Computed values

r2SCAN+U predicts that cupromolybdite (Mo2Cu3O9) has a dNN(Mo–O) of 1.72 Å and a dNN(Cu–O) of 1.86 Å.